Simulation summary

Formula; System; Functional; Remark; Shortest donor-H-to-acceptor distance in O-H···O hydrogen bonds from the surface [angstrom]; Largest change in silicon-oxygen bond length on adsorption [angstrom]; Largest change in carbon-oxygen bond length on adsorption [angstrom]
Si(nPr)(OMe)3 adsorbed on α-cristobalite SiO2(101) with 2.4 OSiMe3 and 2.4 OH per nm²; adsorbed as the whole molecule, 0.61 per square nanometre; r²SCAN+rVV10; "distant slab atoms move, so it may depend on the cell's size; one of several forms of this termination"; 1.72; 0.021; 0.017